According to r2SCAN molecular dynamics, one impact of a neutral 25 eV Ar atom on clean monoclinic ZrO2(-111) surface (incidence along the surface normal, lateral distance 0.79 Å to the O atom 1.2 Å below the top and 1.61 Å to the Zr atom 1.2 Å below the top, slab temperature 0 K) (remark: one trajectory, not a mean) has an E_kin of the remaining atoms at the final time step (291 fs) of 7.57 eV, a final ΔE_pot (t = 291 fs) of 9.14 eV and a final energy loss to the surrounding solid through damping after 291 fs of 6.08 eV.

At the r2SCAN molecular dynamics level, one impact of a neutral 15 eV Ar atom on single free-standing layer of hexagonal BN (incident along the normal, on a line that passes 0.71 Å from B at the top and 0.73 Å from N at the top, slab at 0 K) (remark: one trajectory, not a mean) shows an E_kin of the remaining atoms at the final time step (182 fs) of 7.04 eV, a final ΔE_pot (t = 182 fs) of 6.11 eV and a final energy loss to the surrounding solid through damping after 182 fs of 0.71 eV.

At the r2SCAN molecular dynamics level, one impact of a neutral 50 eV Ar atom on clean (110) surface of molybdenum (approach at 55° from perpendicular, extrapolated incoming path passing two first-layer Mo atoms at 1.26 and 1.00 Å, target temperature 0 K) (remark: one trajectory, not a mean) shows an E_kin of the remaining atoms at the final time step (313 fs) of 3.12 eV, a final ΔE_pot (t = 313 fs) of 5.48 eV and a final energy loss to the surrounding solid through damping after 313 fs of 11.39 eV.

According to r2SCAN molecular dynamics, one impact of a neutral 25 eV Ar atom on Si(100)-(2×1), with one H on each dimer atom, after adding 5.1 HCl per nm² (normal incidence at 0 K, aimed 0.1 Å off the highest Si, the path missing an Cl 1.1 Å above the top by 1.65 Å and a top-level Si by 0.10 Å) (remark: one trajectory, not a mean) has an E_kin of the remaining atoms at the final time step (588 fs) of 3.31 eV, a final ΔE_pot (t = 588 fs) of 9.46 eV and a final energy loss to the surrounding solid through damping after 588 fs of 8.46 eV.